Relaxed structures from a DFT study of the reaction SiH3Cl* → SiH3* + Cl* on Si-terminated TaSi2(10-12) precovered with 7.9 CH3 per nm²

They can include metastable forms and reference structures, such as a clean host or a free molecule. Learned potentials proposed many of the starting structures, and made any amorphous part.

A slab (C12H36Si60Ta27), relaxed in rev-vdW-DF2 with the first 45 atoms held:
135
Lattice="14.3049 0 0 -4.6427 10.6756 0 0 0 25" pbc="T T F"
Si 10.787 1.638 6
Si 6.519 2.264 6.038
Si -0.298 5.197 6
Si 9.74 5.822 6.038
Si 2.923 8.755 6
Si -1.344 9.381 6.038
Si 13.721 0.529 6.488
Si 2.636 4.087 6.488
Si 5.857 7.646 6.488
Ta 8.317 0.564 6.88
Si 4.068 1.101 6.86
Ta 11.538 4.123 6.88
Si 7.289 4.66 6.86
Ta 0.454 7.681 6.88
Si 10.509 8.218 6.86
Ta 0.257 3.004 7.31
Ta 3.478 6.563 7.31
Ta 6.698 10.121 7.31
Ta 1.67 0.107 7.74
Ta 4.891 3.665 7.74
Ta 8.112 7.224 7.74
Si 9.069 3.049 7.759
Si -2.015 6.607 7.759
Si 1.205 10.166 7.759
Si 12.182 1.921 8.132
Si 1.098 5.48 8.132
Si 4.319 9.038 8.132
Si 6.761 2.045 8.581
Si 2.493 2.671 8.62
Si 9.981 5.604 8.581
Si 5.714 6.229 8.62
Si -1.103 9.162 8.581
Si 8.935 9.788 8.62
Si 9.695 0.936 9.069
Si -1.389 4.494 9.069
Si 1.831 8.053 9.069
Si 0.042 1.508 9.442
Si 3.263 5.067 9.442
Si 6.483 8.625 9.442
Ta 4.291 0.971 9.461
Ta 7.512 4.53 9.461
Ta 10.733 8.088 9.461
Ta 10.536 3.411 9.891
Ta -0.548 6.97 9.891
Ta 2.672 10.528 9.891
Ta 4.066 7.612 10.243
Si 5.057 3.454 10.318
Ta 0.879 4.079 10.289
Si 8.276 7.018 10.312
Si -2.814 10.589 10.338
Ta 11.962 0.534 10.389
Si 8.126 2.322 10.671
Si 11.393 5.857 10.7
Si 0.297 9.435 10.684
Si 12.796 3.117 11.097
Si 1.69 6.64 11.12
Si 4.949 10.199 11.166
Si 2.708 2.453 11.314
Si 5.915 6.025 11.254
Si 9.075 9.609 11.402
Si 5.618 1.367 11.819
Si 8.865 4.931 11.8
Si -2.255 8.496 11.821
Ta 3.486 4.982 11.947
Ta 0.293 1.468 11.957
Si 10.257 1.879 12.033
Ta 6.668 8.446 11.985
Si -0.708 5.447 12.108
Si 2.515 8.98 12.141
Ta 6.54 3.796 12.393
Ta 9.736 7.313 12.391
Ta 3.294 0.212 12.51
Ta 7.925 0.81 12.762
Ta 11.223 4.317 12.815
Si 4.266 7.34 12.822
Ta 0.076 7.945 12.765
Si 1.174 4.029 12.867
Si 12.295 1.369 13.2
Si 4.177 2.854 13.322
Si -3.758 10.007 13.331
Si 7.437 6.41 13.425
Si 8.844 3.104 13.546
Si -2.226 6.689 13.533
Si 1.002 10.257 13.539
Si 1.985 6.42 13.739
Si 4.819 9.525 13.719
Si -0.832 3.358 13.953
H 6.102 4.21 14.41
C 6.453 5.271 14.643
H 9.681 7.574 14.587
C 3.163 0.229 14.841
C 8.797 6.921 14.788
C 11.773 0.642 14.891
H 7.629 0.801 14.862
H 10.769 4.4 14.917
H 5.505 5.774 14.887
H -0.301 7.989 14.876
H 7.169 10.22 14.86
C 6.587 0.346 15.021
C -1.237 7.347 15.04
H 10.738 0.925 15.127
C 9.871 3.697 15.054
H 2.364 0.912 15.163
C 3.833 3.123 15.192
H 8.979 9.561 15.246
C -4.279 9.866 15.172
H -1.728 9.916 15.243
H 4.061 0.544 15.385
H 2.773 2.939 15.417
H 4.049 4.175 15.417
H 9.187 6.099 15.394
H 8.157 7.566 15.411
H 6.016 1.162 15.481
H 0.468 0.176 15.646
H 10.277 2.822 15.578
H 7.049 5.129 15.556
C 2.254 6.215 15.636
H -0.877 6.488 15.624
C 4.785 9.062 15.599
H 12.444 0.989 15.689
H -1.857 7.991 15.679
H -3.675 9.15 15.747
C -0.481 3.285 15.833
H 9.238 4.262 15.751
H 5.573 8.324 15.825
H 2.149 10.239 15.766
H 4.437 2.496 15.861
H 3.321 6.224 15.905
H 3.816 8.614 15.866
H 1.823 5.274 16.008
H 0.286 2.535 16.081
H -0.112 4.267 16.168
H 1.762 7.051 16.159
H 4.943 9.946 16.234
H 12.911 3.06 16.403
